DFT results

Q: What does r2SCAN with HSE06 band edges give for N on O's site in Sr4Zr3TiO12 (space group P-1) (site 2i at 0.24 0.73 0.53)?
A: The zero-phonon line for electron capture in charge state 0 is 2.42 eV, the E_rel (e⁻ capture at q = 0) is 1.27 eV, the average phonon energy for electron capture in charge state 0 is 58 meV, the lower bound on the electron–phonon coupling strength (Huang–Rhys S) for electron capture at defect charge 0 is 21.8, the classical barrier for electron capture by multiphonon emission at a center of charge 0 is 0.26 eV and the vertical emission energy for radiative electron capture by the 0 state is 1.15 eV.

Q: What does r2SCAN give for the (110) face of L21 Ru2VGa (outermost layer Ru2VGa, subsurface Ru2VGa)?
A: The Ru surface-atom displacement along the outward normal, referenced to the slab center is -0.09 Å, the V surface-atom displacement along the outward normal, referenced to the slab center is -0.16 Å and the Ga surface-atom displacement along the outward normal, referenced to the slab center is 0.26 Å.

Task: estimate the HSE06 result for the (100) face of PdTe2O5 (space group C2/c) (outermost layer Te, subsurface 2 O, from the bulk band edges).
Answer: IP 5.8 eV

Task: estimate the r2SCAN+rVV10 with HSE06 band edges result for a F substitutional on Te in Cu2HgSiTe3S (space group Cm) (2a (0.64, 0, 0.19), allowed μi giving the lowest defect ΔHf) (remark: further charges may be stable).
Answer: formation energy for EF in the middle of the band gap 1.37 eV

Q: What does r2SCAN+rVV10 give for the (010) face of dipotassium trisulfide (space group Cmc21) (outermost layer S, subsurface 2 S)?
A: The surface energy σ is 0.4 J m⁻².

Task: estimate the r2SCAN result for the (210) surface of luzonite-type InGa3P4 (space group P-43m) (ending in P over InGa, from the bulk band edges).
Answer: E_vac − E_CBM 3.4 eV

Q: What does r2SCAN with HSE06 band edges give for S on the Al site in olivine-type magnesium thioaluminate (growth environment most conducive to this defect, lattice site 4c (0.41, 0.25, 0.91))?
A: The formation energy for EF in the middle of the band gap is 1.88 eV.

Task: estimate the DD-RSH-CAM result for an O vacancy in La2Zn2O5 (space group Pnma) (on the 8d position, fractional coordinates 0.21, 0.52, 0.29) (remark: further charges may be stable).
Answer: charge-state transition level (2+/1+) referenced to the VBM 2.97 eV, charge-state transition level (2+/1+) under the CBM 1.75 eV, charge-state transition level (1+/0) referenced to the VBM 3.23 eV and charge-state transition level (1+/0) under the CBM 1.49 eV

Q: What does r2SCAN give for the (211) face of CsCl-type strontium monosulfide (outermost layer SrS, subsurface SrS)?
A: The isotropic part of the surface stress tensor (positive for tension) is 0.6 N/m.

Task: estimate the r2SCAN result for hole self-trapping in M-yttrium orthotantalate.
Answer: stabilisation energy of the self-trapped state 0.46 eV, level energy relative to the VBM (E − E_VBM) 1.55 eV, lattice deformation energy 1.09 eV and barrier height for site-to-site hopping 0.20 eV

Q: What does HSE06 give for Mn at an interstitial site in cubic yttrium sesquioxide (space group Ia-3)?
A: The full width at half maximum of the emission band at 300 K for electron capture at charge +3 is 0.88 eV.

Q: What does r2SCAN give for the (001) face of SrRhIrGa2 (space group I-4m2) (outermost layer Ga, subsurface RhIr)?
A: The WF is 4.4 eV.

Q: What does r2SCAN+rVV10 with HSE06 band edges give for a Mg substitutional on In in indium(III) formate (space group P63) (remark: further charges may be stable)?
A: The charge-state transition level (0/1-) referenced to the VBM is 2.17 eV and the charge-state transition level (0/1-) under the CBM is 4.63 eV.

Task: estimate the r2SCAN result for the (01-12) face of Y8SiSe4S3 (space group R-3m) (outermost layer 2 Y, subsurface Se2S2).
Answer: WF 2.2 eV

Task: estimate the r2SCAN with HSE06 band edges result for Se on the Ge site in Ga2GeSe (space group I-42d) (remark: further charges may be stable).
Answer: charge-state transition level (2+/1+) referenced to the VBM 1.18 eV, charge-state transition level (2+/1+) under the CBM 0.02 eV, charge-state transition level (1+/0) referenced to the VBM 1.19 eV and charge-state transition level (1+/0) under the CBM 0.00 eV

Task: estimate the r2SCAN result for the (0001) face of Sc6FeTe2 (space group P-62m) (outermost layer Sc3Te2, subsurface Sc3Fe).
Answer: WF 3.2 eV